With MACE-MPA-0 (machine-learned potential), we obtain for La4Mn3NiSi4 (space group Pmm2) a bulk modulus B of 43 GPa. Calculations on AlRu2W (space group Fm-3m) with MACE-MPA-0 (machine-learned potential) yield a bulk modulus B of 300 GPa. With PBE, we obtain for Ga2NP (space group Pmc21) a bulk modulus B of 108 GPa. Calculations on FeMnNi6 (space group P4/mmm) with PET-OMat-S (machine-learned potential) yield a bulk modulus B of 171 GPa.